With r2SCAN, we obtain for Ga<sub>5</sub>Cu<sub>2</sub>Ba (Immm) a ⟨V<sub>Bader</sub>⟩(Ba) of 25.3 Å³, a ⟨V<sub>Bader</sub>⟩(Cu) of 15.8 Å³ and a ⟨V<sub>Bader</sub>⟩(Ga) of 18.6 Å³. Calculations on Ca2SnBi5 (Cmmm) with r2SCAN+rVV10 yield a ⟨V<sub>Bader</sub>⟩(Ca) of 15.2 Å³, a ⟨V<sub>Bader</sub>⟩(Sn) of 31.6 Å³ and a ⟨V<sub>Bader</sub>⟩(Bi) of 34.9 Å³. With r2SCAN+rVV10, we obtain for Sn(IO3)4 (P-1) a ⟨V<sub>Bader</sub>⟩(Sn) of 9.9 Å³, a ⟨V<sub>Bader</sub>⟩(I) of 15.8 Å³ and a ⟨V<sub>Bader</sub>⟩(O) of 15.7 Å³. With r2SCAN, we obtain for Lu<sub>2</sub>Si<sub>2</sub>O<sub>7</sub> (P2<sub>1</sub>/c) a ⟨V<sub>Bader</sub>⟩(Lu) of 12.3 Å³, a ⟨V<sub>Bader</sub>⟩(Si) of 2.7 Å³ and a ⟨V<sub>Bader</sub>⟩(O) of 15.2 Å³. With r2SCAN, we obtain for Zn<sub>5</sub>WHf<sub>6</sub> (Cmmm) a ⟨V<sub>Bader</sub>⟩(Hf) of 15.9 Å³, a ⟨V<sub>Bader</sub>⟩(W) of 24.9 Å³ and a ⟨V<sub>Bader</sub>⟩(Zn) of 18.8 Å³. Calculations on NpNaPo<sub>2</sub> (R-3m) with r2SCAN+rVV10 yield a ⟨V<sub>Bader</sub>⟩(Na) of 10.4 Å³, a ⟨V<sub>Bader</sub>⟩(Np) of 25.1 Å³ and a ⟨V<sub>Bader</sub>⟩(Po) of 52.1 Å³. With r2SCAN+U, we obtain for perovskite VSrO<sub>3</sub> a ⟨V<sub>Bader</sub>⟩(Sr) of 14.9 Å³, a ⟨V<sub>Bader</sub>⟩(V) of 6.6 Å³ and a ⟨V<sub>Bader</sub>⟩(O) of 11.7 Å³. Calculations on Fe3V5O16 (P2) with r2SCAN+U yield a ⟨V<sub>Bader</sub>⟩(Fe) of 7.6 Å³, a ⟨V<sub>Bader</sub>⟩(V) of 6.5 Å³ and a ⟨V<sub>Bader</sub>⟩(O) of 11.4 Å³. Calculations on Al2TiCl8 (P21/c) with r2SCAN+U+rVV10 yield a ⟨V<sub>Bader</sub>⟩(Al) of 4.6 Å³, a ⟨V<sub>Bader</sub>⟩(Ti) of 12.2 Å³ and a ⟨V<sub>Bader</sub>⟩(Cl) of 32.6 Å³. Calculations on Ti<sub>2</sub>Eu<sub>2</sub>SrO<sub>7</sub> (I4/mmm) with r2SCAN yield a ⟨V<sub>Bader</sub>⟩(Sr) of 15.6 Å³, a ⟨V<sub>Bader</sub>⟩(Eu) of 17.1 Å³, a ⟨V<sub>Bader</sub>⟩(Ti) of 6.7 Å³ and a ⟨V<sub>Bader</sub>⟩(O) of 12.8 Å³. Calculations on HfTa2Sn (P21/m) with r2SCAN yield a ⟨V<sub>Bader</sub>⟩(Hf) of 17.0 Å³, a ⟨V<sub>Bader</sub>⟩(Ta) of 18.3 Å³ and a ⟨V<sub>Bader</sub>⟩(Sn) of 27.0 Å³. Calculations on GaCuPdSr (R3m) with r2SCAN yield a ⟨V<sub>Bader</sub>⟩(Sr) of 21.1 Å³, a ⟨V<sub>Bader</sub>⟩(Pd) of 25.4 Å³, a ⟨V<sub>Bader</sub>⟩(Cu) of 19.4 Å³ and a ⟨V<sub>Bader</sub>⟩(Ga) of 20.6 Å³. With r2SCAN, we obtain for Ga<sub>2</sub>ZnAgSr (I-4m2) a ⟨V<sub>Bader</sub>⟩(Sr) of 19.4 Å³, a ⟨V<sub>Bader</sub>⟩(Ag) of 23.2 Å³, a ⟨V<sub>Bader</sub>⟩(Zn) of 19.0 Å³ and a ⟨V<sub>Bader</sub>⟩(Ga) of 21.8 Å³. With r2SCAN, we obtain for SrCuAs2 (I4/mmm) a ⟨V<sub>Bader</sub>⟩(Sr) of 18.9 Å³, a ⟨V<sub>Bader</sub>⟩(Cu) of 13.4 Å³ and a ⟨V<sub>Bader</sub>⟩(As) of 27.1 Å³. With r2SCAN, we obtain for InRuCoNb (F-43m) a ⟨V<sub>Bader</sub>⟩(Nb) of 13.9 Å³, a ⟨V<sub>Bader</sub>⟩(Co) of 13.5 Å³, a ⟨V<sub>Bader</sub>⟩(Ru) of 18.8 Å³ and a ⟨V<sub>Bader</sub>⟩(In) of 15.6 Å³. Calculations on AuZr<sub>3</sub>N (Pm-3m) with r2SCAN yield a ⟨V<sub>Bader</sub>⟩(Zr) of 14.8 Å³, a ⟨V<sub>Bader</sub>⟩(Au) of 31.4 Å³ and a ⟨V<sub>Bader</sub>⟩(N) of 12.0 Å³. Calculations on ScAu8Zn4 (I4/mmm) with r2SCAN yield a ⟨V<sub>Bader</sub>⟩(Sc) of 11.9 Å³, a ⟨V<sub>Bader</sub>⟩(Au) of 21.0 Å³ and a ⟨V<sub>Bader</sub>⟩(Zn) of 11.0 Å³. With r2SCAN+U, we obtain for Ba4NdMn3O12 (R-3m) a ⟨V<sub>Bader</sub>⟩(Ba) of 23.1 Å³, a ⟨V<sub>Bader</sub>⟩(Nd) of 15.6 Å³, a ⟨V<sub>Bader</sub>⟩(Mn) of 6.5 Å³ and a ⟨V<sub>Bader</sub>⟩(O) of 13.4 Å³. With r2SCAN, we obtain for TaZr<sub>2</sub>Hf<sub>3</sub>N<sub>6</sub> (C2/m) a ⟨V<sub>Bader</sub>⟩(Hf) of 10.7 Å³, a ⟨V<sub>Bader</sub>⟩(Zr) of 11.4 Å³, a ⟨V<sub>Bader</sub>⟩(Ta) of 12.6 Å³ and a ⟨V<sub>Bader</sub>⟩(N) of 11.9 Å³. Calculations on C<sub>18</sub>H<sub>15</sub>IO (P2<sub>1</sub>) with r2SCAN+rVV10 yield a ⟨V<sub>Bader</sub>⟩(C) of 10.5 Å³, a ⟨V<sub>Bader</sub>⟩(H) of 6.6 Å³, a ⟨V<sub>Bader</sub>⟩(O) of 12.8 Å³ and a ⟨V<sub>Bader</sub>⟩(I) of 44.7 Å³. With r2SCAN, we obtain for Fe<sub>2</sub>SiP (Pmc2<sub>1</sub>) a ⟨V<sub>Bader</sub>⟩(Fe) of 10.5 Å³, a ⟨V<sub>Bader</sub>⟩(Si) of 11.5 Å³ and a ⟨V<sub>Bader</sub>⟩(P) of 14.1 Å³. With r2SCAN+rVV10, we obtain for WTlKS<sub>4</sub> (P2<sub>1</sub>/m) a ⟨V<sub>Bader</sub>⟩(K) of 20.6 Å³, a ⟨V<sub>Bader</sub>⟩(Tl) of 31.2 Å³, a ⟨V<sub>Bader</sub>⟩(W) of 14.9 Å³ and a ⟨V<sub>Bader</sub>⟩(S) of 32.2 Å³. With r2SCAN, we obtain for LaSrB<sub>12</sub> (Fm-3m) a ⟨V<sub>Bader</sub>⟩(Sr) of 16.5 Å³, a ⟨V<sub>Bader</sub>⟩(La) of 19.9 Å³ and a ⟨V<sub>Bader</sub>⟩(B) of 9.0 Å³. Calculations on In<sub>2</sub>Pt<sub>3</sub>Si (Cmcm) with r2SCAN yield a ⟨V<sub>Bader</sub>⟩(Pt) of 21.7 Å³, a ⟨V<sub>Bader</sub>⟩(In) of 17.2 Å³ and a ⟨V<sub>Bader</sub>⟩(Si) of 10.3 Å³. Calculations on PtZr<sub>6</sub>Sb<sub>2</sub> (P-62m) with r2SCAN yield a ⟨V<sub>Bader</sub>⟩(Zr) of 17.9 Å³, a ⟨V<sub>Bader</sub>⟩(Pt) of 28.6 Å³ and a ⟨V<sub>Bader</sub>⟩(Sb) of 31.2 Å³. Calculations on Yb2AmTaO6 (P21/c) with r2SCAN yield a ⟨V<sub>Bader</sub>⟩(Yb) of 14.1 Å³, a ⟨V<sub>Bader</sub>⟩(Am) of 18.9 Å³, a ⟨V<sub>Bader</sub>⟩(Ta) of 9.1 Å³ and a ⟨V<sub>Bader</sub>⟩(O) of 13.5 Å³. With r2SCAN, we obtain for EuRbP<sub>4</sub>O<sub>12</sub> (P2<sub>1</sub>/c) a ⟨V<sub>Bader</sub>⟩(Rb) of 27.0 Å³, a ⟨V<sub>Bader</sub>⟩(Eu) of 14.6 Å³, a ⟨V<sub>Bader</sub>⟩(P) of 2.9 Å³ and a ⟨V<sub>Bader</sub>⟩(O) of 15.9 Å³. Calculations on GaY<sub>3</sub>C (Pm-3m) with r2SCAN yield a ⟨V<sub>Bader</sub>⟩(Y) of 17.3 Å³, a ⟨V<sub>Bader</sub>⟩(Ga) of 43.2 Å³ and a ⟨V<sub>Bader</sub>⟩(C) of 19.2 Å³. Calculations on FeMn<sub>2</sub> (Cmcm) with r2SCAN yield a ⟨V<sub>Bader</sub>⟩(Mn) of 13.6 Å³ and a ⟨V<sub>Bader</sub>⟩(Fe) of 13.5 Å³. With r2SCAN, we obtain for Sn<sub>2</sub>ZnCa<sub>3</sub> (Pnma) a ⟨V<sub>Bader</sub>⟩(Ca) of 16.6 Å³, a ⟨V<sub>Bader</sub>⟩(Zn) of 25.3 Å³ and a ⟨V<sub>Bader</sub>⟩(Sn) of 49.7 Å³. With r2SCAN, we obtain for Zn<sub>11</sub>NiCa (C2/m) a ⟨V<sub>Bader</sub>⟩(Ca) of 13.3 Å³, a ⟨V<sub>Bader</sub>⟩(Ni) of 14.0 Å³ and a ⟨V<sub>Bader</sub>⟩(Zn) of 15.1 Å³. Calculations on SnPd<sub>6</sub>Ca<sub>12</sub> (Im-3) with r2SCAN yield a ⟨V<sub>Bader</sub>⟩(Ca) of 18.0 Å³, a ⟨V<sub>Bader</sub>⟩(Pd) of 40.9 Å³ and a ⟨V<sub>Bader</sub>⟩(Sn) of 69.3 Å³.